When Cs2CuCl4 (cesium tetrachlorocuprate) in Pnma, #62 is calculated with PBE0, the formation energy is -1.57 eV per atom.